According to r2SCAN+rVV10, a surface Ru atom (bonded to O and 9 Ru, and to C and Ru of the adsorbate; 1.1 Å below the adsorbate-free surface's top heavy atom; one of 2 alike) beside the adsorbed product of the step Ru(dmbd)(CO)3 → Ru(dmbd)(CO)2* + CO* (dmbd = 2,3-dimethylbutadiene) on Ru(0001) with one hcp-bound O atom per four top-layer Ru atoms (2×2 periodicity) (coverage 0.99 per nm²) (remark: the product may have lower forms) has a d_Ru-O of 2.02 Å, a smallest bond length d(Ru–Ru) of 2.60 Å, a longest Ru–Ru bond of 2.82 Å, a Ru–C(ads) bond length of 2.33 Å and a d(Ru_surf–Ru_ads) of 2.68 Å.